{"formula": "Ca5In2", "sg": "R-3m, #166", "xc": "DFT (r2SCAN)", "N(EF) [per eV per atom]": 0.15}